First-principles data

| compound | case | theory | remark | core-level O 1s binding energy (from the vacuum level of the adsorbate-free surface, calibrated to one measured line) [eV] | core-level O 1s binding-energy shift (relative to the substrate's own line) [eV] |
|---|---|---|---|---|---|
| dried amorphous SiO2 substrate with exposed, strained silicon sites and 1.4 × 10¹⁴ free OH groups per cm² | surface O atom (bonded to H and Si, and to Al of the adsorbate; 0.4 Å below the adsorbate-free surface's top heavy atom) beside intact adsorbed AlMe2(OiPr), surface concentration Γ = 0.69 nm⁻² | HSE06 ΔSCF on r²SCAN+rVV10 geometries | its lab check passed, but had no case like this; one small patch, and a learned potential made the glass; the surface is metastable, as it has a lower form; at best metastable, as a reacted form is lower | 540.32 | 2.16 |
| hydroxyl-covered monoclinic HfO2(-111) with OH densities of 2.3 nm⁻² (terminal) and 2.3 nm⁻² (bridging) | surface O atom (bonded to 2 H and Hf; 0.2 Å above the adsorbate-free surface's top heavy atom) beside intact adsorbed MoOCl4, surface concentration Γ = 0.76 nm⁻² | PBEsol ΔSCF on r²SCAN+rVV10 geometries | its lab check passed, but had no case like this; partly dissociated, with a bond stretched by over 18%; a bond of the surface opens | 539.19 | 3.84 |
| hydroxylated α-Al2O3(0001) termination with 15.3 μ-OH/nm² | surface O atom (bonded to H and Al, and to Ge of the adsorbate; donating an H bond to O; 0.2 Å above the adsorbate-free surface's top heavy atom) beside intact adsorbed GeF4, surface concentration Γ = 0.73 nm⁻² | HSE06 ΔSCF on r²SCAN+rVV10 geometries | its lab check passed, but had no case like this | 537.22 | 3.06 |